formula	space group	case	theory	result
HfVN2	#59	on the lattice of HfTiN2	OFR2	N(E) within ~0.2 eV of EF 0.592 states/eV per atom
WMoPt2	#123	-	SOGGA	N(E) within ~0.2 eV of EF 0.833 states/eV per atom; mean magnitude of the group velocity on the Fermi surface 4.200 10⁵ m/s
La2Pd2PBiO2	#99	-	DFT (LDA)	N(E) within ~0.2 eV of EF 0.510 states/eV per atom
Ti2GaN	#166	-	DFT-HSE06	N(E) within ~0.2 eV of EF 0.290 states/eV per atom; mean magnitude of the group velocity on the Fermi surface 4.335 10⁵ m/s; GH 112.5 GPa; VRH Young's modulus 277.6 GPa; second-order elastic constant C11 356.8 GPa; second-order elastic constant C12 79.35 GPa